Relaxed structures from a DFT study of Mg at the Σ3 (111)[1-10] symmetric tilt grain boundary in bcc W

They can include metastable forms and reference structures, such as a clean host or a free molecule. Learned potentials proposed many of the starting structures, and made any amorphous part.

A periodic cell (1 Mg and 119 W atoms), relaxed in r2SCAN with the first 20 atoms held:
120
Lattice="8.9633 0 0 4.4816 7.7624 0 0 0 28.1601" pbc="T T T"
W 0 0 0
W 4.482 0 0
W 2.241 3.881 0
W 6.722 3.881 0
W 4.482 2.587 1.243
W 8.963 2.587 1.243
W 6.722 6.469 1.243
W 11.204 6.469 1.243
W 2.241 1.294 1.998
W 6.722 1.294 1.998
W 4.482 5.175 1.998
W 8.963 5.175 1.998
W 2.241 1.294 26.162
W 6.722 1.294 26.162
W 4.482 5.175 26.162
W 8.963 5.175 26.162
W 4.482 2.587 26.917
W 8.963 2.587 26.917
W 6.722 6.469 26.917
W 11.204 6.469 26.917
W 6.724 3.882 2.9
W 11.203 3.882 2.899
W 4.482 7.762 2.903
W 8.964 7.761 2.9
W 4.482 2.587 3.859
W 8.964 2.588 3.86
W 6.724 6.468 3.86
W 11.204 6.468 3.86
W 2.244 1.294 4.747
W 6.72 1.294 4.747
W 4.482 5.17 4.748
W 8.964 5.173 4.749
W 2.241 3.88 5.66
W 6.724 3.88 5.66
W 4.483 7.761 5.654
W 8.964 7.76 5.66
W 4.483 2.587 6.599
W 8.964 2.583 6.586
W 6.721 6.469 6.586
W 11.208 6.469 6.586
W 2.24 1.292 7.492
W 6.725 1.292 7.492
W 4.483 5.176 7.492
W 8.964 5.174 7.492
W 0.002 0 8.425
W 6.726 3.882 8.419
W 11.203 3.882 8.419
W 8.964 7.76 8.419
W 4.484 2.586 9.324
W 8.965 2.586 9.322
W 6.724 6.467 9.321
W 11.206 6.467 9.321
W 2.269 1.307 10.227
W 6.697 1.307 10.227
W 4.483 5.142 10.228
W 8.965 5.173 10.208
W 4.483 7.761 11.132
W 6.739 3.887 11.19
W 11.192 3.887 11.19
W 8.965 7.744 11.19
W 8.965 2.586 12.053
W 6.724 6.466 12.051
W 11.206 6.466 12.052
Mg 4.484 2.585 12.392
W 2.16 1.244 12.849
W 6.807 1.244 12.85
W 8.966 5.174 12.855
W 4.484 5.269 12.85
W 4.482 7.755 14.033
W 6.735 3.882 14.053
W 11.191 3.881 14.053
W 8.962 7.742 14.05
W 2.261 1.295 15.327
W 6.698 1.295 15.328
W 4.48 5.138 15.328
W 8.961 5.163 15.333
W 4.48 2.577 16.091
W 8.961 2.576 16.072
W 6.721 6.458 16.071
W 11.203 6.458 16.071
W 6.725 3.874 16.983
W 11.198 3.874 16.982
W 8.961 7.747 16.981
W 4.48 7.753 16.953
W 2.236 1.284 17.939
W 6.724 1.284 17.939
W 4.48 5.171 17.939
W 8.962 5.167 17.944
W 4.48 2.58 18.825
W 8.962 2.576 18.824
W 6.718 6.464 18.824
W 11.206 6.464 18.824
W 2.24 3.876 19.737
W 6.721 3.876 19.737
W 4.481 7.757 19.737
W 8.962 7.756 19.737
W 2.24 1.288 20.666
W 6.721 1.288 20.666
W 4.481 5.168 20.666
W 8.962 5.169 20.665
W 4.481 2.582 21.572
W 8.962 2.583 21.571
W 6.722 6.463 21.572
W 11.202 6.463 21.571
W 2.24 3.876 22.502
W 6.721 3.875 22.502
W 4.481 7.757 22.499
W 8.962 7.757 22.502
W 2.24 1.29 23.41
W 6.722 1.289 23.41
W 4.481 5.171 23.41
W 8.963 5.171 23.411
W 4.481 2.585 24.299
W 8.963 2.584 24.298
W 6.722 6.466 24.298
W 11.204 6.466 24.298
W 2.24 3.88 25.259
W 6.722 3.88 25.258
W 4.481 7.761 25.257
W 8.963 7.761 25.258

A periodic cell (1 Mg and 119 W atoms), relaxed in r2SCAN with the first 20 atoms held:
120
Lattice="8.9633 0 0 4.4816 7.7624 0 0 0 28.1601" pbc="T T T"
W 0 0 0
W 4.482 0 0
W 2.241 3.881 0
W 6.722 3.881 0
W 4.482 2.587 1.243
W 8.963 2.587 1.243
W 6.722 6.469 1.243
W 11.204 6.469 1.243
W 2.241 1.294 1.998
W 6.722 1.294 1.998
W 4.482 5.175 1.998
W 8.963 5.175 1.998
W 2.241 1.294 26.162
W 6.722 1.294 26.162
W 4.482 5.175 26.162
W 8.963 5.175 26.162
W 4.482 2.587 26.917
W 8.963 2.587 26.917
W 6.722 6.469 26.917
W 11.204 6.469 26.917
W 0 -0.001 2.902
W 2.24 3.881 2.9
W 6.723 3.881 2.9
W 8.963 7.761 2.9
W 4.482 2.586 3.86
W 8.963 2.586 3.86
W 6.722 6.468 3.86
W 11.204 6.468 3.86
W 2.242 1.292 4.747
W 6.722 1.292 4.747
W 4.482 5.172 4.747
W 8.963 5.173 4.749
W 2.24 3.879 5.655
W 6.724 3.879 5.656
W 4.482 7.759 5.657
W 8.964 7.759 5.656
W 4.482 2.585 6.586
W 8.964 2.582 6.585
W 6.721 6.468 6.584
W 11.206 6.468 6.584
W 2.243 1.293 7.489
W 6.721 1.293 7.489
W 4.482 5.17 7.489
W 8.963 5.172 7.496
W 6.726 3.881 8.416
W 11.201 3.881 8.416
W 4.482 7.761 8.417
W 8.964 7.757 8.416
W 4.482 2.585 9.326
W 8.964 2.58 9.33
W 6.719 6.468 9.329
W 11.209 6.468 9.329
W 2.248 1.294 10.213
W 6.716 1.294 10.213
W 4.482 5.165 10.212
W 8.964 5.172 10.227
W 6.738 3.886 11.165
W 11.19 3.886 11.165
W 8.964 7.742 11.165
W 4.482 7.759 11.176
W 4.483 2.584 12.074
W 8.964 2.571 12.098
W 6.713 6.47 12.098
W 11.214 6.47 12.098
W 2.296 1.321 12.821
W 6.669 1.32 12.821
W 4.482 5.109 12.821
W 8.965 5.17 12.839
W 6.744 3.89 14.081
W 11.182 3.89 14.079
W 8.963 7.732 14.08
Mg 4.482 7.757 14.08
W 2.294 1.319 15.339
W 6.668 1.32 15.339
W 4.481 5.108 15.339
W 8.962 5.169 15.321
W 4.481 2.583 16.086
W 8.963 2.57 16.062
W 6.712 6.469 16.062
W 11.213 6.469 16.062
W 6.737 3.885 16.995
W 11.189 3.884 16.995
W 8.963 7.741 16.995
W 4.481 7.758 16.984
W 2.247 1.293 17.947
W 6.715 1.293 17.947
W 4.481 5.164 17.948
W 8.963 5.171 17.933
W 4.481 2.584 18.834
W 8.963 2.579 18.83
W 6.718 6.468 18.831
W 11.208 6.468 18.831
W 6.725 3.88 19.744
W 11.201 3.88 19.744
W 4.481 7.76 19.743
W 8.963 7.756 19.744
W 2.243 1.292 20.671
W 6.72 1.292 20.671
W 4.481 5.169 20.671
W 8.963 5.172 20.664
W 4.481 2.585 21.574
W 8.963 2.582 21.575
W 6.72 6.467 21.576
W 11.206 6.467 21.576
W 2.239 3.878 22.504
W 6.723 3.878 22.504
W 4.481 7.759 22.503
W 8.963 7.758 22.504
W 2.242 1.292 23.413
W 6.721 1.292 23.413
W 4.481 5.171 23.413
W 8.963 5.172 23.411
W 4.481 2.586 24.3
W 8.963 2.585 24.3
W 6.722 6.468 24.3
W 11.204 6.467 24.3
W 2.24 3.881 25.26
W 6.723 3.881 25.26
W 4.481 7.762 25.258
W 8.963 7.761 25.26

A periodic cell (1 Mg and 119 W atoms), relaxed in r2SCAN with the first 20 atoms held:
120
Lattice="8.9633 0 0 4.4816 7.7624 0 0 0 28.1601" pbc="T T T"
W 0 0 0
W 4.482 0 0
W 2.241 3.881 0
W 6.722 3.881 0
W 4.482 2.587 1.243
W 8.963 2.587 1.243
W 6.722 6.469 1.243
W 11.204 6.469 1.243
W 2.241 1.294 1.998
W 6.722 1.294 1.998
W 4.482 5.175 1.998
W 8.963 5.175 1.998
W 2.241 1.294 26.162
W 6.722 1.294 26.162
W 4.482 5.175 26.162
W 8.963 5.175 26.162
W 4.482 2.587 26.917
W 8.963 2.587 26.917
W 6.722 6.469 26.917
W 11.204 6.469 26.917
W 2.241 3.881 2.902
W 6.723 3.88 2.904
W 4.481 7.761 2.902
W 8.964 7.761 2.902
W 4.484 2.586 3.86
W 8.963 2.586 3.86
W 6.723 6.465 3.861
W 11.205 6.466 3.864
W 2.241 1.29 4.748
W 6.723 1.29 4.752
W 4.482 5.171 4.752
W 8.964 5.171 4.751
W 2.242 3.873 5.66
W 6.724 3.876 5.66
W 4.486 7.759 5.659
W 8.961 7.759 5.659
W 4.485 2.584 6.591
W 8.963 2.584 6.591
W 6.724 6.462 6.591
W 11.206 6.464 6.591
W 2.242 1.288 7.491
W 6.723 1.284 7.496
W 4.48 5.171 7.496
W 8.968 5.171 7.496
W 2.242 3.88 8.423
W 6.724 3.875 8.429
W 4.479 7.755 8.423
W 8.969 7.756 8.423
W 4.488 2.583 9.332
W 8.96 2.583 9.332
W 6.724 6.457 9.332
W 11.206 6.462 9.355
W 2.243 1.286 10.163
W 6.724 1.268 10.223
W 4.468 5.177 10.222
W 8.981 5.176 10.222
W 0.025 0.004 11.209
W 4.461 0.004 11.21
W 2.243 3.846 11.211
W 6.725 3.873 11.163
W 4.521 2.598 12.077
W 8.929 2.598 12.076
W 6.725 6.417 12.079
W 11.206 6.459 12.115
Mg 2.244 1.285 12.746
W 6.725 1.298 12.843
W 4.497 5.158 12.841
W 8.954 5.158 12.842
W 6.724 3.872 14.089
W 11.205 3.9 14.14
W 8.988 7.742 14.139
W 13.422 7.742 14.138
W 2.24 1.288 15.239
W 6.722 1.277 15.325
W 4.473 5.172 15.324
W 8.97 5.173 15.324
W 4.477 2.578 16.054
W 8.967 2.578 16.054
W 6.722 6.466 16.053
W 11.204 6.46 16.101
W 2.24 3.873 16.982
W 6.722 3.875 16.987
W 4.484 7.757 16.981
W 8.961 7.756 16.981
W 2.241 1.287 17.905
W 6.722 1.291 17.939
W 4.485 5.168 17.939
W 8.96 5.168 17.939
W 4.478 2.58 18.826
W 8.967 2.58 18.827
W 6.722 6.469 18.826
W 11.204 6.464 18.832
W 2.241 3.873 19.73
W 6.722 3.877 19.733
W 4.485 7.761 19.73
W 8.96 7.761 19.73
W 2.241 1.29 20.662
W 6.723 1.29 20.667
W 4.482 5.17 20.666
W 8.963 5.17 20.667
W 4.481 2.584 21.566
W 8.963 2.584 21.567
W 6.722 6.465 21.566
W 11.204 6.465 21.569
W 2.241 3.877 22.501
W 6.722 3.877 22.501
W 4.482 7.758 22.502
W 8.962 7.759 22.501
W 2.241 1.291 23.406
W 6.722 1.291 23.407
W 4.482 5.172 23.408
W 8.963 5.172 23.408
W 4.481 2.585 24.299
W 8.963 2.586 24.299
W 6.722 6.467 24.299
W 11.204 6.467 24.299
W 0 -0.001 25.257
W 4.481 -0.001 25.257
W 2.241 3.88 25.257
W 6.722 3.88 25.257

A periodic cell (1 Mg and 119 W atoms), relaxed in r2SCAN with the first 20 atoms held:
120
Lattice="8.9633 0 0 4.4816 7.7624 0 0 0 28.1601" pbc="T T T"
W 0 0 0
W 4.482 0 0
W 2.241 3.881 0
W 6.722 3.881 0
W 4.482 2.587 1.243
W 8.963 2.587 1.243
W 6.722 6.469 1.243
W 11.204 6.469 1.243
W 2.241 1.294 1.998
W 6.722 1.294 1.998
W 4.482 5.175 1.998
W 8.963 5.175 1.998
W 2.241 1.294 26.162
W 6.722 1.294 26.162
W 4.482 5.175 26.162
W 8.963 5.175 26.162
W 4.482 2.587 26.917
W 8.963 2.587 26.917
W 6.722 6.469 26.917
W 11.204 6.469 26.917
W 0 0.001 2.905
W 4.481 0 2.901
W 2.24 3.881 2.9
W 6.722 3.881 2.9
W 4.481 2.587 3.859
W 8.963 2.584 3.862
W 6.719 6.47 3.861
W 11.206 6.47 3.861
W 8.962 5.174 4.744
W 2.242 1.295 4.751
W 6.72 1.295 4.751
W 4.481 5.172 4.75
W 6.724 3.882 5.654
W 11.2 3.882 5.654
W 4.481 7.761 5.66
W 8.963 7.758 5.654
W 4.481 2.587 6.59
W 8.963 2.591 6.581
W 6.724 6.468 6.581
W 11.201 6.468 6.581
W 2.244 1.296 7.484
W 6.716 1.296 7.485
W 4.48 5.17 7.485
W 8.962 5.175 7.498
W 8.962 0.001 8.392
W 6.729 3.886 8.411
W 11.194 3.887 8.411
W 8.962 7.754 8.412
W 4.48 2.588 9.326
W 8.962 2.566 9.342
W 6.703 6.479 9.342
W 11.221 6.479 9.342
W 2.279 1.316 10.208
W 6.682 1.316 10.208
W 4.48 5.128 10.208
W 8.962 5.174 10.207
W 4.48 0.008 11.18
W 2.247 3.875 11.18
W 6.714 3.875 11.179
Mg 4.48 7.761 11.198
W 8.962 2.638 12.094
W 6.765 6.441 12.094
W 11.158 6.441 12.094
W 4.48 2.585 12.151
W 2.2 1.268 12.825
W 6.761 1.269 12.825
W 4.481 5.219 12.824
W 8.962 5.174 12.83
W 6.726 3.884 14.113
W 11.198 3.883 14.113
W 8.961 7.758 14.112
W 13.443 7.761 14.069
W 2.256 1.304 15.316
W 6.703 1.304 15.316
W 4.479 5.153 15.316
W 8.961 5.174 15.314
W 4.48 2.587 16.1
W 8.962 2.579 16.083
W 6.715 6.471 16.082
W 11.208 6.471 16.082
W 6.726 3.884 16.994
W 11.197 3.884 16.994
W 8.961 7.756 16.992
W 13.443 7.762 16.993
W 2.239 1.294 17.941
W 6.72 1.294 17.941
W 4.48 5.175 17.941
W 8.962 5.175 17.939
W 4.48 2.588 18.833
W 8.962 2.586 18.835
W 6.719 6.471 18.835
W 11.204 6.471 18.834
W 4.48 0 19.74
W 8.962 0.002 19.74
W 6.722 3.883 19.74
W 11.202 3.883 19.74
W 2.24 1.294 20.672
W 6.721 1.294 20.672
W 4.481 5.174 20.672
W 8.962 5.175 20.672
W 4.48 2.588 21.573
W 8.962 2.587 21.572
W 6.721 6.469 21.573
W 11.203 6.469 21.572
W 2.24 3.88 22.506
W 6.722 3.88 22.506
W 4.48 7.761 22.504
W 8.962 7.761 22.506
W 2.24 1.293 23.412
W 6.722 1.293 23.412
W 4.481 5.174 23.412
W 8.963 5.174 23.411
W 4.481 2.587 24.301
W 8.963 2.587 24.301
W 6.721 6.469 24.301
W 11.204 6.469 24.301
W 0 0 25.259
W 4.481 0 25.259
W 2.24 3.882 25.26
W 6.722 3.882 25.26

A periodic cell (1 Mg and 120 W atoms), relaxed in r2SCAN with the first 20 atoms held:
121
Lattice="8.9633 0 0 4.4816 7.7624 0 0 0 28.1601" pbc="T T T"
W 0 0 0
W 4.482 0 0
W 2.241 3.881 0
W 6.722 3.881 0
W 4.482 2.587 1.243
W 8.963 2.587 1.243
W 6.722 6.469 1.243
W 11.204 6.469 1.243
W 2.241 1.294 1.998
W 6.722 1.294 1.998
W 4.482 5.175 1.998
W 8.963 5.175 1.998
W 2.241 1.294 26.162
W 6.722 1.294 26.162
W 4.482 5.175 26.162
W 8.963 5.175 26.162
W 4.482 2.587 26.917
W 8.963 2.587 26.917
W 6.722 6.469 26.917
W 11.204 6.469 26.917
W 2.24 3.88 2.882
W 6.723 3.88 2.882
W 4.482 7.761 2.879
W 8.963 7.761 2.882
W 4.482 2.585 3.842
W 8.964 2.585 3.844
W 6.723 6.466 3.845
W 11.205 6.466 3.844
W 2.239 1.288 4.716
W 6.726 1.288 4.716
W 4.482 5.175 4.716
W 8.964 5.171 4.722
W 2.24 3.877 5.623
W 6.726 3.877 5.623
W 4.483 7.757 5.627
W 8.965 7.755 5.623
W 4.483 2.583 6.527
W 8.965 2.583 6.553
W 6.725 6.464 6.553
W 11.205 6.464 6.553
W 2.239 1.287 7.451
W 6.727 1.287 7.451
W 4.483 5.173 7.451
W 8.964 5.17 7.456
W 6.731 3.88 8.368
W 11.199 3.88 8.368
W 8.965 7.75 8.369
W 4.483 7.758 8.375
W 4.484 2.582 9.208
W 8.965 2.577 9.288
W 6.72 6.465 9.287
W 11.21 6.464 9.287
W 2.223 1.275 10.16
W 6.744 1.275 10.16
W 4.483 5.19 10.159
W 8.965 5.167 10.179
W 6.747 3.886 11.104
W 11.184 3.886 11.105
W 8.966 7.727 11.105
W 4.484 7.754 11.149
W 4.484 2.578 11.726
W 8.965 2.583 12.044
W 6.728 6.457 12.042
W 11.203 6.457 12.043
W 2.245 1.285 12.812
W 6.723 1.285 12.813
W 4.485 5.162 12.812
W 8.966 5.165 12.82
Mg 4.483 2.578 14.08
W 6.806 3.919 14.079
W 11.123 3.919 14.08
W 8.965 7.659 14.08
W 4.483 7.753 14.08
W 2.243 1.285 15.347
W 6.72 1.285 15.348
W 4.481 5.162 15.348
W 8.963 5.166 15.34
W 8.963 2.583 16.116
W 6.726 6.457 16.117
W 11.201 6.457 16.117
W 4.481 2.579 16.435
W 4.482 7.754 17.011
W 6.745 3.886 17.055
W 11.181 3.886 17.056
W 8.963 7.727 17.055
W 2.221 1.276 18
W 6.742 1.276 18
W 4.482 5.19 18.001
W 8.963 5.168 17.981
W 8.963 2.577 18.872
W 6.718 6.464 18.873
W 11.208 6.465 18.873
W 4.481 2.582 18.953
W 6.73 3.88 19.792
W 11.197 3.88 19.792
W 8.963 7.75 19.791
W 4.482 7.758 19.785
W 2.238 1.287 20.709
W 6.725 1.287 20.709
W 4.482 5.173 20.709
W 8.963 5.17 20.704
W 4.481 2.583 21.634
W 8.963 2.584 21.607
W 6.723 6.464 21.607
W 11.203 6.464 21.607
W 2.239 3.877 22.537
W 6.724 3.877 22.537
W 4.481 7.758 22.533
W 8.963 7.755 22.537
W 2.238 1.288 23.444
W 6.725 1.288 23.444
W 4.482 5.175 23.444
W 8.963 5.171 23.438
W 4.481 2.585 24.318
W 8.963 2.585 24.316
W 6.722 6.466 24.316
W 11.204 6.466 24.315
W 2.24 3.88 25.278
W 6.723 3.88 25.278
W 4.481 7.762 25.281
W 8.963 7.761 25.278

A periodic cell (1 Mg and 120 W atoms), relaxed in r2SCAN with the first 20 atoms held:
121
Lattice="8.9633 0 0 4.4816 7.7624 0 0 0 28.1601" pbc="T T T"
W 0 0 0
W 4.482 0 0
W 2.241 3.881 0
W 6.722 3.881 0
W 4.482 2.587 1.243
W 8.963 2.587 1.243
W 6.722 6.469 1.243
W 11.204 6.469 1.243
W 2.241 1.294 1.998
W 6.722 1.294 1.998
W 4.482 5.175 1.998
W 8.963 5.175 1.998
W 2.241 1.294 26.162
W 6.722 1.294 26.162
W 4.482 5.175 26.162
W 8.963 5.175 26.162
W 4.482 2.587 26.917
W 8.963 2.587 26.917
W 6.722 6.469 26.917
W 11.204 6.469 26.917
W 6.725 3.881 2.886
W 11.202 3.881 2.886
W 4.482 7.761 2.891
W 8.964 7.758 2.886
W 4.482 2.586 3.831
W 8.964 2.585 3.848
W 6.722 6.467 3.848
W 11.204 6.467 3.848
W 2.241 1.291 4.727
W 6.722 1.29 4.728
W 4.482 5.171 4.727
W 8.964 5.171 4.73
W 6.73 3.88 5.631
W 11.198 3.881 5.631
W 4.482 7.758 5.634
W 8.964 7.751 5.63
W 4.482 2.584 6.519
W 8.964 2.579 6.564
W 6.72 6.467 6.565
W 11.208 6.467 6.565
W 2.225 1.279 7.449
W 6.739 1.279 7.449
W 4.482 5.189 7.448
W 8.963 5.171 7.475
W 6.744 3.889 8.381
W 11.183 3.889 8.381
W 8.963 7.734 8.382
W 4.482 7.758 8.41
W 4.482 2.583 9.066
W 8.964 2.574 9.301
W 6.715 6.466 9.3
W 11.213 6.466 9.301
W 2.243 1.288 10.19
W 6.721 1.288 10.19
W 4.482 5.165 10.191
W 8.964 5.168 10.209
W 6.773 3.901 11.144
W 11.156 3.9 11.144
W 8.964 7.696 11.143
W 4.482 7.756 11.175
Mg 4.483 2.577 11.458
W 8.964 2.585 12.09
W 6.728 6.457 12.089
W 11.2 6.457 12.09
W 2.23 1.278 12.824
W 6.735 1.278 12.824
W 4.483 5.183 12.825
W 8.965 5.167 12.87
W 4.481 2.584 13.782
W 4.482 7.755 14.116
W 6.785 3.911 14.165
W 11.141 3.912 14.165
W 8.963 7.683 14.164
W 2.204 1.268 15.352
W 6.758 1.268 15.353
W 4.481 5.21 15.354
W 8.962 5.17 15.385
W 8.963 2.575 16.138
W 6.716 6.467 16.137
W 11.21 6.467 16.137
W 4.481 2.582 16.23
W 4.481 7.758 17.038
W 6.733 3.883 17.058
W 11.192 3.883 17.057
W 8.963 7.745 17.057
W 2.245 1.293 17.988
W 6.717 1.293 17.988
W 4.482 5.165 17.988
W 8.963 5.171 18
W 4.482 2.584 18.932
W 8.963 2.582 18.878
W 6.72 6.466 18.877
W 11.206 6.466 18.877
W 6.727 3.881 19.791
W 11.2 3.881 19.79
W 4.481 7.76 19.779
W 8.963 7.755 19.79
W 2.234 1.286 20.709
W 6.729 1.287 20.709
W 4.482 5.179 20.709
W 8.963 5.172 20.709
W 4.482 2.585 21.606
W 8.963 2.583 21.607
W 6.721 6.467 21.606
W 11.205 6.467 21.606
W 2.24 3.877 22.532
W 6.723 3.877 22.532
W 4.482 7.759 22.533
W 8.963 7.76 22.533
W 2.242 1.292 23.438
W 6.722 1.292 23.438
W 4.482 5.172 23.438
W 8.963 5.173 23.437
W 4.482 2.586 24.322
W 8.963 2.586 24.315
W 6.722 6.467 24.315
W 11.204 6.467 24.315
W 2.24 3.881 25.277
W 6.723 3.881 25.276
W 4.481 7.761 25.273
W 8.963 7.761 25.277

A slab (1 Mg and 119 W atoms), relaxed in r2SCAN with the first 20 atoms held:
120
Lattice="8.9633 0 0 4.4816 7.7624 0 0 0 39.32" pbc="T T F"
W 2.237 1.299 18.134
W 6.719 1.299 18.134
W 4.478 5.181 18.134
W 8.96 5.181 18.134
W 4.478 2.593 18.867
W 8.96 2.593 18.867
W 6.719 6.474 18.867
W 11.2 6.474 18.867
W 4.478 0.006 20.116
W 8.959 0.006 20.116
W 6.719 3.887 20.116
W 11.2 3.887 20.116
W 4.478 2.593 21.348
W 8.96 2.593 21.348
W 6.719 6.474 21.348
W 11.2 6.474 21.348
W 2.237 1.299 22.105
W 6.719 1.299 22.105
W 4.478 5.181 22.105
W 8.96 5.181 22.105
Mg 8.957 0.003 6.045
W 6.74 3.896 6.473
W 11.175 3.896 6.473
W 8.958 7.736 6.472
W 8.957 5.178 7.216
W 2.294 1.329 7.253
W 6.658 1.329 7.253
W 4.476 5.11 7.253
W 8.957 2.557 7.943
W 6.688 6.487 7.944
W 11.227 6.487 7.944
W 4.476 2.589 8.036
W 8.958 0.002 8.928
W 6.738 3.896 8.973
W 11.177 3.896 8.973
W 8.958 7.741 8.972
W 2.236 1.297 9.864
W 6.716 1.297 9.864
W 4.476 5.178 9.864
W 8.958 5.178 9.856
W 4.476 2.591 10.802
W 8.958 2.59 10.793
W 6.715 6.474 10.793
W 11.2 6.474 10.793
W 4.476 0.003 11.716
W 8.958 0.005 11.688
W 6.719 3.887 11.717
W 11.197 3.887 11.717
W 2.236 1.298 12.634
W 6.717 1.298 12.634
W 4.477 5.178 12.633
W 8.958 5.179 12.631
W 4.477 2.593 13.532
W 8.959 2.585 13.529
W 6.711 6.477 13.53
W 11.206 6.477 13.53
W 4.477 0.003 14.461
W 8.959 0.004 14.46
W 6.719 3.886 14.462
W 11.199 3.886 14.461
W 2.237 1.299 15.367
W 6.718 1.299 15.367
W 4.477 5.178 15.367
W 8.959 5.179 15.363
W 4.478 2.592 16.258
W 8.959 2.592 16.258
W 6.718 6.474 16.258
W 11.2 6.474 16.258
W 4.478 0.004 17.217
W 8.96 0.005 17.214
W 6.72 3.887 17.218
W 11.2 3.887 17.218
W 4.478 0.006 23.009
W 8.96 0.005 23.009
W 6.719 3.887 23.009
W 11.201 3.887 23.009
W 4.478 2.593 23.97
W 8.96 2.592 23.971
W 6.719 6.474 23.971
W 11.201 6.474 23.971
W 2.238 1.299 24.851
W 6.719 1.299 24.851
W 4.479 5.18 24.851
W 8.96 5.18 24.851
W 4.479 0.004 25.766
W 8.96 0.004 25.767
W 6.72 3.885 25.766
W 11.201 3.885 25.766
W 4.479 2.592 26.679
W 8.96 2.592 26.679
W 6.72 6.473 26.679
W 11.201 6.473 26.679
W 2.238 1.299 27.597
W 6.72 1.299 27.597
W 4.479 5.18 27.597
W 8.96 5.18 27.597
W 4.479 0.005 28.521
W 8.961 0.005 28.521
W 6.72 3.886 28.521
W 11.201 3.886 28.521
W 4.479 2.592 29.452
W 8.961 2.592 29.452
W 6.72 6.473 29.452
W 11.201 6.473 29.452
W 2.238 1.297 30.333
W 6.72 1.297 30.333
W 4.479 5.178 30.332
W 8.961 5.178 30.333
W 4.479 0.003 31.382
W 8.961 0.003 31.382
W 6.72 3.884 31.382
W 11.202 3.884 31.382
W 4.479 2.59 32.095
W 8.961 2.59 32.095
W 6.72 6.471 32.095
W 11.202 6.471 32.095
W 2.239 1.296 32.824
W 6.72 1.296 32.824
W 4.479 5.177 32.824
W 8.961 5.177 32.823

A slab (1 Mg and 120 W atoms), relaxed in r2SCAN with the first 20 atoms held:
121
Lattice="8.9633 0 0 4.4816 7.7624 0 0 0 39.32" pbc="T T F"
W 2.237 1.299 18.134
W 6.719 1.299 18.134
W 4.478 5.181 18.134
W 8.96 5.181 18.134
W 4.478 2.593 18.867
W 8.96 2.593 18.867
W 6.719 6.474 18.867
W 11.2 6.474 18.867
W 4.478 0.006 20.116
W 8.959 0.006 20.116
W 6.719 3.887 20.116
W 11.2 3.887 20.116
W 4.478 2.593 21.348
W 8.96 2.593 21.348
W 6.719 6.474 21.348
W 11.2 6.474 21.348
W 2.237 1.299 22.105
W 6.719 1.299 22.105
W 4.478 5.181 22.105
W 8.96 5.181 22.105
W 2.24 3.876 6.488
W 6.722 3.876 6.488
W 4.481 7.758 6.488
W 8.963 7.758 6.488
W 2.24 1.291 7.211
W 6.722 1.291 7.211
W 4.481 5.172 7.211
W 8.962 5.172 7.211
W 4.481 2.584 7.911
W 8.962 2.584 7.911
W 6.721 6.465 7.911
W 11.203 6.465 7.911
W 2.24 3.88 8.976
W 6.721 3.88 8.976
W 4.481 7.761 8.976
W 8.962 7.761 8.976
W 2.24 1.293 9.852
W 6.721 1.293 9.852
W 4.48 5.174 9.852
W 8.962 5.174 9.851
W 4.48 2.589 10.795
W 8.962 2.589 10.795
W 6.721 6.47 10.795
W 11.203 6.47 10.795
W 4.48 0.003 11.71
W 8.962 0.003 11.71
W 6.721 3.884 11.71
W 11.202 3.884 11.71
W 2.239 1.295 12.637
W 6.721 1.295 12.637
W 4.48 5.176 12.637
W 8.961 5.176 12.637
W 4.479 2.59 13.528
W 8.961 2.59 13.528
W 6.72 6.471 13.528
W 11.202 6.471 13.528
W 4.479 0.003 14.459
W 8.961 0.003 14.46
W 6.72 3.884 14.46
W 11.202 3.884 14.459
W 2.238 1.297 15.364
W 6.72 1.297 15.364
W 4.479 5.179 15.364
W 8.96 5.179 15.364
W 4.479 2.592 16.259
W 8.96 2.592 16.259
W 6.719 6.473 16.259
W 11.201 6.473 16.259
W 4.478 0.005 17.217
W 8.96 0.005 17.217
W 6.719 3.886 17.217
W 11.201 3.886 17.217
W 4.478 0.005 23.011
W 8.959 0.006 23.01
W 6.719 3.887 23.012
W 11.2 3.887 23.012
W 4.478 2.593 23.97
W 8.959 2.594 23.969
W 6.72 6.473 23.97
W 11.199 6.473 23.97
W 2.236 1.298 24.855
W 6.719 1.298 24.855
W 4.477 5.181 24.855
W 8.959 5.18 24.86
W 4.477 0.005 25.767
W 8.959 0.005 25.762
W 6.718 3.885 25.767
W 11.2 3.885 25.767
W 4.477 2.593 26.682
W 8.959 2.591 26.691
W 6.717 6.474 26.69
W 11.2 6.474 26.691
W 2.234 1.299 27.601
W 6.719 1.299 27.601
W 4.477 5.182 27.6
W 8.959 5.181 27.599
W 4.477 0.003 28.526
W 8.958 0.006 28.518
W 6.721 3.889 28.526
W 11.196 3.889 28.526
W 4.477 2.593 29.436
W 8.958 2.606 29.447
W 6.728 6.468 29.447
W 11.189 6.468 29.447
W 2.236 1.298 30.345
W 6.717 1.298 30.345
W 4.477 5.18 30.345
W 8.958 5.18 30.371
W 8.958 0.005 31.266
W 6.735 3.895 31.378
W 11.181 3.895 31.378
W 8.958 7.745 31.375
W 4.476 2.592 32.069
W 8.958 2.558 32.149
W 6.689 6.49 32.148
W 11.228 6.49 32.148
W 2.295 1.331 32.857
W 6.658 1.331 32.857
W 4.476 5.112 32.856
W 8.958 5.179 32.87
Mg 8.958 0.004 34.072
